Simulation summary

We ran WC on AlBN₂ (P4̄m2) (at 10 GPa) and found that its average volume per atom is 7.8 Å^3/atom.
When Au₃In (Pm3̄m) is calculated with DFT-HSE06, the formation energy is -0.14 eV per atom.
When Ba3CdN2O (P4/mmm) is calculated with DFT-PBEsol, the average volume per atom is 22.4 Å^3/atom.
When RbPbTlBr₆ (P312) (+1.5% biaxial strain in the (11-20) plane) is calculated with PBEsol+D3 (remark: doubtful: it relaxed to a cell whose proportions differ from the given one's by over 8%), the average volume per atom is 36.0 Å^3/atom.
When KAsF₄ (C2) is calculated with PET-MAD-S 1.6 (machine-learned potential), the bulk modulus B is 20 GPa.
We ran DFT-HSE06 on Ti₅Al (Cmmm) and found that its N(E) within ~0.4 eV of EF is 0.831 states/eV per atom.
We ran DFT-r2SCAN on AlB2-type zirconium diboride (-1% biaxial strain in the (10-10) plane) and found that its unit-cell parameter c is 3.517 angstrom, its volumetric mass density is 6.178 g/cc, its average nearest-neighbor distance ⟨dNN⟩ is 2.052 angstrom, its min. Zr–1NN distance is 2.529 angstrom, its maximum distance from Zr to its first-shell neighbors is 2.540 angstrom and its lattice strain Δd/d0 of the (101̄0) planes is 0.304 %. Experimentally, unstrained ZrB2 (C32, P6/mmm) has a = 3.171, c = 3.535 Å (B-rich). Experimentally, unstrained ZrB2 (hexagonal, hP3, P6/mmm) has a density of 6.1 g/cm³.
We ran DFT-r2SCAN on ErMnCo4 (F-43m) and found that its N(E) within ~0.2 eV of EF is 0.984 states/eV per atom, its spin polarization around the Fermi energy is -74.93 % and its largest on-site spin moment is 3.888 μ_B.
We ran PET-MAD-S 1.6 (machine-learned potential) on TaNbRu (I4mm) and found that its softest optical mode frequency at q = 0 (negative if unstable) is 147.2 1/cm.
When W₃Fe₅ (P4/mmm) (at 1.5 GPa) is calculated with EAM (force field), the average volume per atom is 12.9 Å^3/atom.
We ran CAM-B3LYP on BeAg2I2Br2 (Fmm2) (remark: doubtful: it includes the strain energy of another functional's geometry) and found that its mixing energy relative to BeAg₂I₄ and BeAg₂Br₄ in the I4̄2m structure is 0.240 meV/atom.
We ran DFT-PBEsol on cesium hexachloroplatinate (Fm3̄m) and found that its bulk modulus B is 12 GPa.